orthorhombic NaAu₂CdGe₂ (100) (Imm2, No. 44), 4.3 Å thick / GGA-PBE (remark: doubtful) / density of electronic states g(E) within roughly 0.2 eV on either side of the Fermi level 0.341 states/eV per atom
δ-TiN (001), 6.4 Å thick / GGA-PBE / density of electronic states g(E) within roughly 0.2 eV on either side of the Fermi level 0.416 states/eV per atom
PbCdTe2 (R-3m) / GGA-PBE / density of electronic states g(E) within roughly 0.4 eV on either side of the Fermi level 0.157 states/eV per atom
monoclinic Al₃In₃P₄As₂ (Cm, No. 8) / LAK (remark: doubtful) / electron effective mass 0.39 m₀
Nb3AlC2 (P63/mmc), neutral Nb-on-Al antisite, 48-atom cell, from the pure elements / GGA-PBEsol / formation energy 1.70 eV
trigonal Sb₃In₂ (101̄1) (P3̄m1, No. 164), 10.7 Å thick / GGA-PBE / calculated E_g 0.00 eV
tetragonal TiNbCN (110) (P4/mmm, No. 123), 8.8 Å thick / GGA-PBEsol / work function 3.44 eV
SnSi5C6 (P3m1), Al substituting for Si (site 2 of 5), 1 in 20 / GGA-PBEsol / unit-cell edge length a 3.165 angstrom / lattice parameter c 15.66 angstrom / average of the 4 shortest interatomic distances from the doping site 2.000 angstrom / change in average atomic volume 0.514 %